Computed values

Q: What does HSE06-D3(BJ)//r2SCAN+rVV10 give for the reaction AcOH → OAc* + H* (by O-H scission; AcOH = acetic acid) on amorphous Ta2O5 with 4.7 OH per nm² (1.27 nm² cell) (remark: not checked against measurements; one patch of a glass that a learned potential made; the slab has a lower form)?
A: The reaction energy (from the separated reactants to the adsorbed products) is -1.16 eV.

Q: What does rev-vdW-DF2//r2SCAN+rVV10 give for the reaction Ge2H6(g) + H* → GeH3* + GeH4(g) (exchange with a surface group; the molecule's Ge atom gives one of its own H atoms to the leaving group, and takes the surface's) at a surface Si atom on H-covered Si(001)-2×1, with one Ge atom just under the site (2.36 nm² cell) (remark: not checked against measurements)?
A: The adsorption energy before reaction (negative if bound) is -0.35 eV, the reaction energy (from the separated reactants to the separated products) is -0.16 eV, the reaction energy (from the separated reactants to the adsorbed products, before desorption) is -0.31 eV and the desorption energy of the gaseous product is 0.14 eV.

Task: estimate the r²SCAN result for the recoil ejection of H from the surface of Si(111) with one chemisorbed hydrogen atom on every atop site (hydrogen at the very top of the slab, attached through 1 H–Si bond, recoiling perpendicularly outward, 0 K, 1.15 nm² cell) (remark: Bader's method divides the host's own bonds unreliably).
Answer: mean Bader charge of the Si bonded to it (before the kick) 0.66 e

Task: estimate the HSE06 on r2SCAN geometries result for Sb on Al's site at the I2 stacking fault on (0001) in AlN (space group P63mc) (charge 0) (remark: not checked against measurements; a lower structure may be missing).
Answer: segregation energy (on the site nearest the fault plane, negative if bound) -0.477 eV

Task: estimate the scalar-relativistic r2SCAN result for an isolated Mn⁰–In⁰ atom pair (lowest electronic state found, unrestricted calculation).
Answer: net number of unpaired spins (0.3 Å apart) 2, net number of unpaired spins (0.35 Å apart) 0.00, net number of unpaired spins (0.4 Å apart) 0.00, net number of unpaired spins (0.5 Å apart) 0.00, net number of unpaired spins (0.6 Å apart) 0.00 and net number of unpaired spins (0.7 Å apart) 0.00

Q: What does r2SCAN+rVV10 give for a freestanding HfO$_2$ membrane with (101) faces and 5 cation layers, derived from the tetragonal P42/nmc polymorph (reference cell for hkl: 3.6 × 3.6 × 5.2 Å, adsorbate loading per face: 2 H$_2$O per 45 Å²) (remark: the same calculation in HSE06 missed its lab check; it may have no barrier to the lower form; sensitive to the arrangement of H; only metastable; the k-mesh can miss a band edge)?
A: The ionisation energy (from the bulk band edge, mean of both faces) is 7.38 eV.

Q: What does r2SCAN with spin–orbit coupling give for the Sc-Ru compound ScRu$_2$ (space group P6$_3$/mmc) (remark: not checked against measurements)?
A: The product ρλ of resistivity and mean free path (constant mean free path, along a) is 14.3 ×10⁻¹⁶ Ω m², the product ρλ of resistivity and mean free path (constant mean free path, along c) is 6.83 ×10⁻¹⁶ Ω m² and the product ρλ of resistivity and mean free path (constant mean free path, averaged over directions) is 10.5 ×10⁻¹⁶ Ω m².

Q: What does PBEsol (partly with r2SCAN force constants) + T-matrix and Boltzmann transport give for aluminum on the gallium site (Al$_{\mathrm{Ga}}$) in wurtzite gallium(III) nitride (space group P6$_3$mc) (neutral charge state, isotropic average) (remark: the same calculation in r2SCAN missed its lab check)?
A: The lattice thermal conductivity at 300 K (1e17 defects/cm³) is 224 W/(m K), the lattice thermal conductivity at 300 K (1e18 defects/cm³) is 223 W/(m K), the lattice thermal conductivity at 300 K (1e19 defects/cm³) is 212 W/(m K), the lattice thermal conductivity at 300 K (1e20 defects/cm³) is 164 W/(m K) and the lattice thermal conductivity at 300 K (1e21 defects/cm³) is 88.5 W/(m K).

Q: What does r2SCAN-D4//ωB97X-D3(BJ) give for the gas-phase dissociative ionization e⁻ + SnMe3(OSiH3) → SnMe2(OSiH3)⁺ + CH3 + 2 e⁻ (remark: not checked against measurements)?
A: The thermochemical threshold energy at 0 K is 9.45 eV.

Task: estimate the ωB97M-V//ωB97X-D3(BJ) result for the reaction HfCl$_3$(OCH$_2$CF$_3$)⁺(g, rearranged) → HfCl$_2$(OCH$_2$CF$_3$)(g) + Cl⁺(g) (remark: not checked against measurements).
Answer: dissociation energy at 0 K 7.59 eV

Q: What does PBEsol ΔSCF on r2SCAN+rVV10 geometries give for a C atom (bonded to 3 H and N; one of 4 alike) of intact adsorbed Hf(NEtMe)4 on clean (0001)-oriented α-Al$_2$O$_3$ surface (adsorption density 0.73 nm⁻²) (remark: its lab check passed, but had no case like this)?
A: The core-level C 1s binding energy (from the vacuum level of the adsorbate-free surface, calibrated to one measured line) is 290.33 eV.

Q: What does r2SCAN+rVV10 with HSE06 band edges give for carbon on the cadmium site (C$_{\mathrm{Cd}}$) in hexagonal cadmium sulphide (remark: a further charge may be stable)?
A: The highest stable charge is 2 e and the lowest stable charge is 0.00 e.

Task: estimate the ωB97M-V//ωB97X-D3(BJ) result for the gas-phase dissociative electron attachment e⁻ + SbOBr → SbO⁻ + Br (remark: not checked against measurements).
Answer: thermochemical threshold energy at 0 K 1.23 eV

Q: What does HSE06 on r2SCAN geometries give for an O atom (bonded to 1 Ga and 2 Zn; 3.47 Å from the defect) at an O vacancy holding two H (charge +2; as one H on metal and a hydroxyl; the missing O was bonded to 1 Ga and 3 Zn; nearest metals Zn at 1.8 Å, Zn at 1.9 Å, Zn at 2.7 Å, Ga at 3.1 Å and In at 3.4 Å) in amorphous InGaZnO$_4$ (remark: such values missed their lab check; a learned potential made the glass)?
A: The quadrupole coupling C_Q of ¹⁷O is -3.35 MHz.

Q: What does r2SCAN+rVV10 give for the reaction H* + H* → H2(g) (recombinative desorption) at two bonded surface atoms (Ge-H and Ge-H) on (110) face of germanium capped with hydrogen atoms (A = 1.36 nm² per surface cell) (remark: not checked against measurements)?
A: The reaction energy (to the separated products) is 1.39 eV, the reaction energy (to the adsorbed products, before desorption) is 1.34 eV and the desorption energy of the gaseous product is 0.05 eV.

Task: estimate the one-shot HSE06 on r2SCAN+rVV10 orbitals and geometries result for a freestanding Hf$_{0.5}$Zr$_{0.5}$O$_2$ membrane with (110) faces and 6 cation layers, derived from the tetragonal P42/nmc polymorph (indexed on a 3.6 × 3.6 × 5.2 Å cell, Hf and Zr in alternate planes, at +3% biaxial strain, bare, held to its symmetry) (remark: not checked against measurements; keeps its phase only while its symmetry is held; the k-mesh can miss a band edge).
Answer: electron affinity (from the bulk band edge, mean of both faces) 2.73 eV

Q: What does r2SCAN+rVV10 give for the reaction [S]* + Ru(tmm)(CO)3 → [S]Ru(tmm)(CO)2* + CO (Ru(tmm)(CO)3 = tricarbonyl(trimethylenemethane)ruthenium) at a full inhibitor layer of butanethiol (bound by BuSH → C4H9* + S* + ½ H2; 2.7 per nm²), less one molecule per cell, on pristine W(110) (A = 1.48 nm² per cell) (remark: not checked against measurements; a lower path may exist; the top may be a constrained point on the way into the layer)?
A: The transition-state energy (relative to the separated reactants) is -0.57 eV.

Q: What does binary-encounter-Bethe (BEB) theory on Hartree-Fock orbitals with an ωB97M-V threshold give for gaseous OF2 (name: oxygen difluoride) (remark: not checked against measurements)?
A: The total electron-impact ionization cross section at 15 eV is 0.0600 Å², the total electron-impact ionization cross section at 20 eV is 0.295 Å², the total electron-impact ionization cross section at 30 eV is 1.26 Å², the total electron-impact ionization cross section at 50 eV is 2.53 Å², the total electron-impact ionization cross section at 70 eV is 3.15 Å² and the total electron-impact ionization cross section at 100 eV is 3.50 Å².

Task: estimate the r2SCAN+rVV10 result for O$_3$ on the bare aluminum (111) surface (not dissociated, surface concentration 0.91E14 cm-2) (remark: a lower site may have been missed; at best metastable, as a reacted form is lower in r2SCAN+rVV10).
Answer: deformation energy of the surface 0.13 eV, deformation energy of the adsorbate 1.57 eV, interaction energy of the deformed adsorbate and surface -6.08 eV, nonlocal dispersion term of the adsorption energy -0.16 eV, zero-point energy change on adsorption 0.02 eV and highest harmonic wavenumber of the adsorbate 771 cm-1

Q: What does r2SCAN-D4//ωB97X-D3(BJ) give for gaseous RuOBr2 (name: dibromooxoruthenium) (remark: not checked against measurements)?
A: The anion vertical detachment energy is 2.87 eV.

Task: estimate the G0W0@r2SCAN + r2SCAN relaxation energies result for yttrium on the beryllium site (Y$_{\mathrm{Be}}$) in bromellite (beryllia) (remark: less sure for a partly filled d or f shell; the host's gap may be too narrow; not converged with the cell's size; not checked against measurements).
Answer: transition level above valence band (0/-1) 9.18 eV

Task: estimate the ωB97M-V//ωB97X-D3(BJ) result for the gas-phase dissociation WOBr2⁺ → WBr2⁺ + O (remark: not checked against measurements).
Answer: dissociation energy at 0 K 6.89 eV

Task: estimate the DD-RSH-CAM result for tantalum on the germanium site (Ta$_{\mathrm{Ge}}$) in argutite (germania) (remark: a further charge may be stable; this method missed its lab check).
Answer: highest stable charge 1 e and lowest stable charge 0.00 e

Q: What does r2SCAN+rVV10//rev-vdW-DF2 give for flake-C13 adsorbed on Ir(111) (flake-C13: three fused rings of six bare carbon atoms, around one that they share) (remark: the same calculation in rev-vdW-DF2 missed its lab check)?
A: The formation energy (against CH4(g) and H2(g)) is 23.14 eV.

Q: What does r2SCAN+rVV10 give for the reaction HfCl4 → HfCl4* (between the inhibitors) at a full inhibitor layer of butanal (bound by butanal → C4H7O* + ½ H2; 3.8 per nm²) on pristine Ru(0001) (A = 1.57 nm² per cell) (remark: not checked against measurements; the inhibitors move aside, over an unknown barrier; the top may be a constrained point on the way into the layer)?
A: The transition-state energy (relative to the separated reactants) is -0.30 eV and the activation barrier (from the adsorbed state) is 0.18 eV.

Q: What does r2SCAN ΔSCF on HSE06 geometries give for an O atom (bonded to 4 Ga at 1.82 to 2.18 Å; 2.3 Å into the β-Ga2O3 from the interface) in a stack of amorphous SiO$_2$ on the (010) surface of β-Ga$_2$O$_3$ (remark: atoms' shifts narrowly missed their lab check; one small model of the interface)?
A: The core-level O 1s binding-energy shift (relative to the mean line inside the β-Ga2O3) is 0.10 eV.

Task: estimate the HSE06 on r2SCAN+rVV10 geometries result for orthorhombic Pca2_1 ZrO$_2$ with La and Ce on 12.5% and 6.25% of the cation sites and compensating V_O on 3.12% of the O sites (zero stress, one Zr$_{26}$La$_4$Ce$_2$O$_{62}$ special quasirandom structure (SQS)) (remark: not checked against measurements; the polar phase is strongly distorted).
Answer: calculated band gap (counting any defect levels) 3.5 eV

Q: What does r2SCAN+rVV10 with HSE06 band edges give for Ni on B's site in h-BN (space group P63/mmc) (remark: less sure for a partly filled d or f shell; the host's gap may be too narrow; this method missed its lab check)?
A: The transition level above valence band (+1/0) is 1.04 eV, the transition level below conduction band (+1/0) is 4.47 eV, the transition level above valence band (0/-1) is 2.73 eV and the transition level below conduction band (0/-1) is 2.78 eV.

Task: estimate the r2SCAN+rVV10 result for a shorted capacitor of tetragonal (P4mm) KNbO3 (001) between SrO-ended SrRuO3(001) electrodes (17 cation planes thick, ending in NbO2, cubic perovskite SrRuO3 strained to fit the film, abrupt single-domain model, at the interface that the polarization points toward) (remark: not checked against measurements).
Answer: distance from the film's outermost cations to the electrode's first plane 2.04 Å, buckling of the electrode's first plane 0.23 Å, Bader charge of the nearer half of the electrode -0.18 e/nm², mean Bader charge of the film's outermost O -1.28 e and greatest height of the film's O beyond its outermost cations 0.01 Å

Q: What does r²SCAN give for an O atom (bonded to 4 In; to 3 In and 1 Zn without the defect; 3.92 Å from the defect) at an O vacancy holding two H (charge +2; as one H on metal and a hydroxyl; the missing O was bonded to 3 In and 1 Zn; nearest metals In at 2.1 Å, In at 2.1 Å, In at 2.6 Å, Zn at 2.7 Å and In at 3.6 Å) in a-In–Ga–Zn–O with cation ratio In:Ga:Zn = 5:1:3 (remark: such values missed their lab check; a learned potential made the glass; includes a lasting rearrangement of the glass)?
A: The quadrupole coupling C_Q of ¹⁷O is 2.62 MHz and the field-gradient asymmetry η is 0.38.

Q: What does HSE06-D3(BJ) on r2SCAN+rVV10 geometries give for a 0°-aligned WS$_2$ homobilayer with a lateral offset midway between those of AbA BcB and AbA CaC stacking (vertical pressure P$_z$ = 2 GPa, site labels in bottom-up order, uppercase anions) (remark: not checked against measurements; sensitive to the layer spacing, which this method didn't relax)?
A: The energy (enthalpy) relative to AbA BcB stacking is 37.05 meV per unit cell.

Q: What does transition-state theory on ωB97M-V//r2SCAN+rVV10 give for the reaction O-H* + Ru(EtCp)(NC4H4) → O-Ru(EtCp)* + pyrrole (Ru(EtCp)(NC4H4) = (ethylcyclopentadienyl)(pyrrolyl)ruthenium) at a full inhibitor layer of bis(dimethylamino)dimethylsilane (bound by SiMe2(NMe2)2 + H* → SiC4H12N* + C2H7N; 2.1 per nm²), less one molecule per cell, on OH-terminated amorphous SiO$_2$ (4.1 OH nm⁻²) (cell footprint 1.45 nm², gas pressure set to 10 Pa) (remark: not checked against measurements; one patch of a glass that a learned potential made; the reference layer relaxed to a lower form; the slab has a lower form; with estimated vibrations)?
A: The Arrhenius activation energy of desorption of the gaseous product (250 °C) is 1.06 eV and the log10 of the rate constant of desorption of the gaseous product in s⁻¹ (250 °C) is 7.4.